Computed values

MoZrN2 (space group P4/mmm, #123) by revPBE => mean density of states in a window of roughly ±0.2 eV centred on E_F 0.667 states/eV per atom, average Fermi velocity 4.977 10⁵ m/s
NiAl2 (space group I4/mmm, #139), +0.5% equibiaxial strain in (001) by LDA => mean density of states in a window of roughly ±0.2 eV centred on E_F 0.258 states/eV per atom, average Fermi velocity 8.178 10⁵ m/s
CdFeOS (space group R3m, #160) by PBE+U => mean density of states in a window of roughly ±0.2 eV centred on E_F 0.081 states/eV per atom, spin polarization near the Fermi level 73.53 %, largest local spin magnetic moment μ_spin 3.512 μ_B
BaMoO3 (space group Pm-3m, #221), constrained to the BaBiO3 lattice by PBEsol => mean density of states in a window of roughly ±0.2 eV centred on E_F 0.561 states/eV per atom
MgH2 (space group Fm-3m) by r2SCAN => mean density of states in a window of roughly ±0.2 eV centred on E_F 0.057 states/eV per atom, ΔE relative to the rutile structure 113.1 meV atom⁻¹
Cd3Al5 (space group P2/m, #10) by PBEsol => mean density of states in a window of roughly ±0.2 eV centred on E_F 0.383 states/eV per atom
PdAuSn8 (space group C222, #21), biaxially strained by +1.6% in the (010) plane, cell otherwise fixed by PBEsol => mean density of states in a window of roughly ±0.2 eV centred on E_F 0.391 states/eV per atom, direction-averaged in-plane stress σ_ip (positive for tension) 2.197 GPa
PbReS2Se2 (space group P3m1, #156), 6 GPa by r2SCAN+rVV10 => mean density of states in a window of roughly ±0.2 eV centred on E_F 0.884 states/eV per atom